GGA-PBEsol predicts that B₃BeCo in Pmn2₁ has a magnetization M of 0.00 Bohr magnetons per atom.
r2SCAN meta-GGA gives AcAu₅ in P6/mmm an enthalpy of formation of -0.53 eV atom⁻¹.
r2SCAN meta-GGA predicts that B₆CrNdZr in Pbam has a compression modulus of 211 GPa.
r2SCAN meta-GGA gives CoPt2 in Immm a V/N of 14.1 Å³ per atom.
r2SCAN meta-GGA predicts that HfN₂Sc in P3̄m1 (NSP calculation) has an enthalpy of formation of -2.07 eV atom⁻¹.
r2SCAN meta-GGA gives the (101̄) facet of Mg₃RhY in P2₁/m a surface energy σ of 1.00 J/m2.
HSEsol gives Hg₃O₁₂SrTi₄ in Im3̄ a magnetization M of 0.00 Bohr magnetons per atom.
r2SCAN+U gives the (101̄3) facet of CrO₆TeY in P3̄1c (remark: may be polar) a surface energy σ of 1.37 J/m2.
r2SCAN, from the optical spectrum gives Pr2ZnSb4 in P-4m2 an intraband plasma frequency of 4.51 eV.
r2SCAN+rVV10, harmonic gives CuScTe₂Ti₃Zr₂ in Amm2 (element: Te) a square root of the one-axis MSD of tellurium atoms at 298 K from vdW-corrected r²SCAN of 0.067 Å.
r2SCAN meta-GGA gives Au₅Ca in F4̄3m a hyperbolic bandwidth of 0.00 eV, a CIE 1976 a,b chroma of 6, a L* value of 79, a color coordinate a* of 5, a yellowness (b*) of -1 and a minimum ħω_p over polarizations of 4.53 eV.
r2SCAN+rVV10 gives In₂SnTe₃ in P3m1 a ρ of 5.76 g/cm3, an energy relative to competing phases of 27 meV/atom, a cohesion energy of 3.05 eV atom⁻¹ and a DOS at EF of 0.07 per eV per atom.
r2SCAN meta-GGA predicts that Mg2BeSiB2C2 in P3m1 has a shear modulus μ of 112 GPa and an elastic modulus (E) of 272 GPa.
Boltzmann transport at a constant relaxation time (r2SCAN's bands fitted to HSE06's, with spin-orbit coupling) predicts that ordered HfTe₀.₇₅Se₁.₂₅ in Pm has a power factor S²σ at optimal electron doping at 300 K for a relaxation time of 10 fs of 22.7 μW/(cm K²), a best-axis power factor S²σ at optimal electron doping at 300 K for a relaxation time of 10 fs of 43.1 μW/(cm K²), a maximum p-type power factor at 300 K (τ = 10 fs) of 6.8 μW/(cm K²), a best-axis power factor S²σ at optimal hole doping at 300 K for a relaxation time of 10 fs of 13.5 μW/(cm K²), an inertial (conductivity) effective mass at 300 K with 10²⁰ electrons/cm³ of 0.61 m_e and a Seebeck coefficient at 300 K and an electron concentration of 10²⁰ cm⁻³ in the constant relaxation time approximation of -155 uV/K.
r2SCAN meta-GGA predicts that Hf₂KSbSe₆ in P3̄1m has a magnetization M of 0.00 Bohr magnetons per atom.
r2SCAN+rVV10 gives the (101) facet of Cs₂STe₂ in Cc a surface energy σ of 0.28 J/m2.
HSE06 hybrid DFT predicts that Ca₃Gd₄NaNbO₂₈Ta₄Ti₃ in P1 has a calculated band-gap energy of 4.22 eV.
AMSET without the carriers' screening of phonons (r2SCAN's bands fitted to HSE06's, with spin-orbit coupling) predicts that CoGePa in F4̄3m (temperature: 900, bands: hse06, carriers: holes, doping: 19) has a μp at 900 K from AMSET of 32 cm²/(V s), an AMSET hole mobility along the second-best axis at 900 K of 32 cm²/(V s), a Fröhlich scattering fraction for holes in the impurity-free crystal at 900 K of 97 %, a Fröhlich scattering rate for holes in the pristine material at 900 K of 94.4 per ps, a μh (p = 10¹⁹ cm⁻³, 900 K, AMSET) of 32 cm²/(V s) and a hole conductivity σp from AMSET (10¹⁹ holes/cm³, 900 K) of 185 S/cm.
r2SCAN meta-GGA gives Na₂PbSn₄Zn in P1 (temperature: 600, carriers: holes, doping: 19) a Fröhlich scattering rate for holes in the pristine material at 600 K of 20.6 per ps, a deformation potential constant for holes of 2.1 eV, an ε∞ used in AMSET of 26.1, a static permittivity entered in the AMSET transport calculation of 31.4 and an effective phonon energy for polar optical scattering of 12 meV.
r2SCAN meta-GGA gives Ta5Fe6GeSb4 in R3m a ρ of 11.55 g/cm3, an energy relative to competing phases of 71 meV/atom, a cohesion energy of 5.24 eV atom⁻¹ and a DOS at EF of 0.05 per eV per atom.
r2SCAN meta-GGA predicts that AlLiSb₂Sr in P3m1 has a calculated direct gap Eg^dir of 0.25 eV.
Boltzmann equation in the hybrid HSE06 predicts that Ni5Al6O14 in C2/m (temperature: 300) (remark: without scattering by spins) has an average lattice thermal conductivity at 300 K (HSE06) of 13.7 W/mK, a smallest principal value of the HSE06 BTE lattice thermal conductivity tensor at 300 K of 8.97 W/mK and a κL,max/κL,min at 300 K (HSE06, BTE) of 2.18.
r2SCAN meta-GGA predicts that Li13Ni6Ge5O21F3 in Cm has a ρ of 4.83 g/cm3, an energy relative to competing phases of 18 meV/atom and a cohesion energy of 4.71 eV atom⁻¹.
a learned potential, harmonic, on a structure that the potential relaxed and DFT didn't predicts that Ba₆S₁₅SeV₄ in R3c has a frequency of the softest zone-centre optic mode with a machine-learning interatomic potential (negative when imaginary) of 23 cm^-1, a highest Γ-point phonon frequency without LO-TO splitting (machine-learning potential) of 503 cm^-1, a lowest cell-doubling zone-boundary phonon frequency (MLIP, imaginary modes shown as negative) of 21 cm^-1, a wavenumber of the largest imaginary mode from a machine-learned force field (written as negative, 0 if absent) of 0 cm^-1, a maximum phonon frequency (machine-learning potential) of 507 cm^-1 and a ⟨ωph⟩ (ML potential) of 197 cm^-1.